compound	system	method	remark	result
porous carbon-doped oxide (SiCOH) with a methyl-to-silicon ratio of 2:3 (Si27C18O45H54 supercell)	reaction Si-CH3 + H2S → Si-SH + CH4 of one molecule with one Si-CH3 bond, for the bond that gave the lowest TS in the search	rev-vdW-DF2 on r²SCAN+rVV10 geometries	barely checked against measurements; the glass is a bond-switching model; probably about 0.2 eV too low, to judge by coupled cluster on molecules	barrier height from the molecule's lowest-energy configuration adjacent to the bond 2.38 eV
hydroxylated α-Al2O3(1-102) (4.1 nm⁻² terminal OH, 4.1 nm⁻² bridging OH)	etch step *Al + *OH + HF(g) + NH3(g) → *Al-F + H2O(g) + NH3(g) (HF turning OH into H2O, with NH3 as the proton's relay), simulation cell of 1.22 nm²	r²SCAN+rVV10	not checked against measurements; a barrierless path may exist; a higher saddle may lie on the way; the saddle covers only a later part of the step	energy barrier measured from the path's initial state 0.49 eV; transition-state energy relative to the separated reactants -2.61 eV
otherwise H-passivated C(110) diamond surface	reaction H(g) + SiH2Cl* → SiH2* + HCl(g) (abstraction by a radical) at a surface C atom, neighbouring C site occupied by H, cell area 1.07 nm²	RPBE//r²SCAN+rVV10	r2SCAN+rVV10 missed its lab check on barriers	Ea (relative to the adsorbed state) 0.20 eV; transition-state energy relative to the separated reactants 0.28 eV; ΔE‡_rev (adsorbed products) 0.61 eV; overall energy barrier including desorption (largest rise from any state to a later one) 0.28 eV
Si(110), with one H on each top Si atom	etch step (*Si)(*SiH)2Si(CH3) + H2O(g) → (*Si)(*SiH)Si(CH3)(OH) + *SiH2 (H2O breaking the Si-Si chain bond), 1.25 nm² cell	r²SCAN+rVV10	this method missed its lab check on barriers	forward barrier from the adsorbed state 2.47 eV; transition-state energy relative to the separated reactants 2.29 eV; Ea,rev 1.61 eV